InNaO in P4/mmm, No. 123 / PBE / N(E) within ~0.2 eV of EF: 0.222 states/eV per atom / Fermi velocity averaged over the Fermi surface: 5.271 10⁵ m/s
TaSbSe5 in I4mm, No. 107 / MS2 / N(E) within ~0.2 eV of EF: 0.440 states/eV per atom
CSi2 in P-3m1 / revPBE / N(E) within ~0.2 eV of EF: 0.154 states/eV per atom
θ-TaN in P-6m2, No. 187 / LAK / N(E) within ~0.2 eV of EF: 0.024 states/eV per atom